Computed values

Task: estimate the r2SCAN with the coupling to phonons result for tetragonal Tb3Tm intermetallic [I4/mmm].
Answer: r2SCAN Sommerfeld coefficient 22.22 mJ/(mol K²)

Q: What does r2SCAN with the coupling to phonons give for pyrite-type CuS2?
A: The r2SCAN Sommerfeld coefficient is 5.19 mJ/(mol K²).

Q: What does r2SCAN with the coupling to phonons give for ScZr4N4 [I4/m]?
A: The r2SCAN Sommerfeld coefficient is 14.67 mJ/(mol K²).

Task: estimate the r2SCAN with the coupling to phonons result for rock-salt GaTe [Fm-3m].
Answer: r2SCAN Sommerfeld coefficient 3.01 mJ/(mol K²)

Q: What does r2SCAN with the coupling to phonons give for trigonal lead lanthanum iodide Pb2La4I3 [P-3m1]?
A: The r2SCAN Sommerfeld coefficient is 7.24 mJ/(mol K²).

Task: estimate the r2SCAN with the coupling to phonons result for orthorhombic Ba6PdAu2 intermetallic [Pnnm].
Answer: r2SCAN Sommerfeld coefficient 16.47 mJ/(mol K²)

Q: What does r2SCAN with the coupling to phonons give for ScHf5N5 [C2/m]?
A: The r2SCAN Sommerfeld coefficient is 14.29 mJ/(mol K²).

Q: What does r2SCAN with the coupling to phonons give for Sr3Cu4Zn4 [Immm]?
A: The r2SCAN Sommerfeld coefficient is 19.52 mJ/(mol K²).

Task: estimate the r2SCAN with the coupling to phonons result for orthorhombic BaAg3Al5 intermetallic [Cmcm].
Answer: r2SCAN Sommerfeld coefficient 9.91 mJ/(mol K²)

Task: estimate the r2SCAN with the coupling to phonons result for orthorhombic Tm3Os intermetallic [Pnma].
Answer: r2SCAN Sommerfeld coefficient 8.32 mJ/(mol K²)

Task: estimate the r2SCAN with the coupling to phonons result for cubic ThCu4Au intermetallic [F-43m].
Answer: r2SCAN Sommerfeld coefficient 9.82 mJ/(mol K²)

Q: What does r2SCAN with the coupling to phonons give for tetragonal lanthanum cobalt silicide LaCoSi3 [I4mm]?
A: The r2SCAN Sommerfeld coefficient is 6.13 mJ/(mol K²).

Q: What does r2SCAN with the coupling to phonons give for cubic ThCu2In intermetallic [Fm-3m]?
A: The r2SCAN Sommerfeld coefficient is 6.13 mJ/(mol K²).

Task: estimate the r2SCAN with the coupling to phonons result for rhombohedral Sc5SbTe4 [R-3m].
Answer: r2SCAN Sommerfeld coefficient 18.14 mJ/(mol K²)

Task: estimate the r2SCAN with the coupling to phonons result for hexagonal titanium tin oxide Ti5Sn3O [P63/mcm].
Answer: r2SCAN Sommerfeld coefficient 15.71 mJ/(mol K²)

Task: estimate the r2SCAN with the coupling to phonons result for orthorhombic samarium platinum germanide SmPtGe [Pnma].
Answer: r2SCAN Sommerfeld coefficient 5.16 mJ/(mol K²)

Task: estimate the r2SCAN with the coupling to phonons result for Ti4CO [I41md].
Answer: r2SCAN Sommerfeld coefficient 6.72 mJ/(mol K²)

Task: estimate the r2SCAN with the coupling to phonons result for monoclinic scandium hafnium nitride Sc3Hf4N8 [C2/m].
Answer: r2SCAN Sommerfeld coefficient 4.96 mJ/(mol K²)

Q: What does r2SCAN with the coupling to phonons give for rhombohedral Lu3Pt4 intermetallic [R-3]?
A: The r2SCAN Sommerfeld coefficient is 7.28 mJ/(mol K²).

Q: What does r2SCAN with the coupling to phonons give for tetragonal hafnium nitride Hf4N3 [I4/mmm]?
A: The r2SCAN Sommerfeld coefficient is 12.11 mJ/(mol K²).

Q: What does r2SCAN with the coupling to phonons give for monoclinic calcium palladium silicide CaPd3Si2 [C2/m]?
A: The r2SCAN Sommerfeld coefficient is 7.27 mJ/(mol K²).

Task: estimate the r2SCAN with the coupling to phonons result for trigonal tin selenide Sn2Se3 [P-3m1].
Answer: r2SCAN Sommerfeld coefficient 6.31 mJ/(mol K²)

Q: What does r2SCAN with the coupling to phonons give for L12 Zr3Al?
A: The r2SCAN Sommerfeld coefficient is 9.09 mJ/(mol K²).

Task: estimate the r2SCAN with the coupling to phonons result for tetragonal TaSiAs [P4/nmm].
Answer: r2SCAN Sommerfeld coefficient 2.08 mJ/(mol K²)

Task: estimate the r2SCAN with the coupling to phonons result for TbNiGa [Pnma].
Answer: r2SCAN Sommerfeld coefficient 6.45 mJ/(mol K²)

Q: What does r2SCAN with the coupling to phonons give for rhombohedral In3GeO6 [R-3]?
A: The r2SCAN Sommerfeld coefficient is 2.79 mJ/(mol K²).

Q: What does r2SCAN with the coupling to phonons give for trigonal Dy3P2Se [P-3m1]?
A: The r2SCAN Sommerfeld coefficient is 3.31 mJ/(mol K²).

Q: What does r2SCAN with the coupling to phonons give for tetragonal Sc3Ni2 intermetallic [I4/mmm]?
A: The r2SCAN Sommerfeld coefficient is 12.33 mJ/(mol K²).

Task: estimate the r2SCAN with the coupling to phonons result for alpha-MgPd3.
Answer: r2SCAN Sommerfeld coefficient 14.02 mJ/(mol K²)

Q: What does r2SCAN with the coupling to phonons give for DyAuTl2 [I4/mmm]?
A: The r2SCAN Sommerfeld coefficient is 7.00 mJ/(mol K²).

Q: What does r2SCAN with the coupling to phonons give for monoclinic hafnium zirconium nitride HfZr5N5 [C2/m]?
A: The r2SCAN Sommerfeld coefficient is 17.90 mJ/(mol K²).

Task: estimate the r2SCAN with the coupling to phonons result for monoclinic Nb6C5.
Answer: r2SCAN Sommerfeld coefficient 14.63 mJ/(mol K²)